{"compound": "rhombohedral antimony triiodide", "system": "(0001)-plane biaxial strain: +3%", "method": "PBE+D3(BJ)", "perpendicular strain ε_⊥ along the (0001) normal [%]": -1.855}
{"compound": "Li4O6TaY", "space_group": "C2, no. 5", "system": "+2.4% strain applied along the [100] axis", "method": "revPBE", "conduction-band effective mass [mₑ]": 0.88}
{"compound": "ZnTlGaO4", "space_group": "R3m", "method": "SevenNet-l3i5+D3(BJ) (machine-learned potential)", "E_form [eV atom⁻¹]": -1.36}
{"compound": "ordered Ga0.75Al0.25N", "space_group": "Cm, no. 8", "system": "Cm site ordering, fraction of unlike pairs = 29%", "method": "revPBE+D3(BJ)", "remark": "doubtful: it includes the strain energy of another functional's geometry", "E_form [eV atom⁻¹]": -0.68}
{"compound": "TiW", "space_group": "Cmmm", "system": "+1.2% uniaxial strain along [001]", "method": "PBEsol+SOC", "theoretical E_gap [eV]": 0.00}
{"compound": "ordered InSe0.5S0.5", "space_group": "Pmn21, no. 31", "system": "(001)-plane biaxial strain: -1.6%", "method": "r2SCAN", "longest Se bond length in the first coordination shell [angstrom]": 2.665, "perpendicular strain ε_⊥ along the (001) normal [%]": 0.551}
{"compound": "PdPtSi2", "space_group": "Pmn21, no. 31", "system": "-1.2% strain applied along the [100] axis", "method": "r2SCAN", "N(E) within ~0.2 eV of E_F [states/eV per atom]": 0.222}
{"compound": "C2Hf2N3Ti3", "space_group": "Imm2, no. 44", "method": "MACE-MPA-0 (machine-learned potential)", "E_form [eV atom⁻¹]": -1.47}
{"compound": "α-Ga2O3", "space_group": "R-3c", "system": "+2.4% uniaxial strain along [11-20]", "method": "vdW-DF-cx", "remark": "doubtful", "directionally averaged hole effective mass (harmonic mean) [mₑ]": 1.335}
{"compound": "BeSO4 (beryllium sulfate)", "space_group": "I-4, no. 82", "method": "HSE06@PBE", "theoretical E_gap [eV]": 9.07}
{"compound": "Al8CrMo", "space_group": "C2/m, no. 12", "method": "RPBE", "N(E) within ~0.2 eV of E_F [states/eV per atom]": 0.382, "electron spin polarization in an energy window around E_F [%]": -2.72, "highest spin magnetic moment among all atomic sites [μB]": 0.727}
{"compound": "Fe6Co6PtNi", "space_group": "P4mm", "system": "at 8 GPa", "method": "PBE", "average volume per atom [Å3/atom]": 11.4}